Calculations on a chromium substitutional on yttrium (Cr_Y) in yttrium aluminum garnet (Al5O12Y3) with DFT-r2SCAN yield a local magnetic moment on the Cr atom in charge state 0, within its PAW sphere of 2.70 μ_B and a local magnetic moment on the Cr atom in charge state -1, within its PAW sphere of 3.43 μ_B.